clean C54-TiSi₂(001), surface Ti atom (bonded to 8 Si, and to F of the adsorbate; 0.1 Å above the adsorbate-free surface's top heavy atom; one of 3 alike) beside reacted TaF5 (split into F4Ta (on Si and Ti) and F (on Ti)), adsorbed at an areal density of 0.64/nm² by PBEsol ΔSCF on r²SCAN+rVV10 geometries (remark: its lab check passed, but had no case like this; the thin slab distorts; the surface is metastable, as it has a lower form; other products may be lower) => ΔBE(Ti 2p3/2) vs. the substrate peak 0.76 eV
hydroxyl-covered anatase TiO₂(001) with a terminal OH density of 4.7 × 10¹⁴ cm⁻², Ti atom (in C3H9O3Ti; bonded to 3 O, and to 2 O of the surface) of the adsorbed product of the step O-H* + Ti(OMe)4 → O-Ti(OMe)3* + MeOH, adsorbed at an areal density of 0.78/nm² by HSE06 ΔSCF on r²SCAN+rVV10 geometries (remark: not checked against measurements; the real surface's full reconstruction is left out; the product may have lower forms; less sure for a transition metal in a compound) => core-level Ti 2p3/2 binding-energy shift (relative to Ti bonded to 4 O in gaseous Ti(OMe)4) 0.48 eV
bare TiN(100), surface Ti atom (bonded to 5 N, and to C of the adsorbate; 0.1 Å below the adsorbate-free surface's top heavy atom) beside the adsorbed product of the step W(CO)6 → W(CO)5* + CO*, coverage 0.86 per nm² by RPBE ΔSCF on r²SCAN+rVV10 geometries (remark: its lab check passed, but had no case like this; the program warned about the relaxation's electronic state; the product may have lower forms) => ΔBE(Ti 2p3/2) vs. the substrate peak -0.09 eV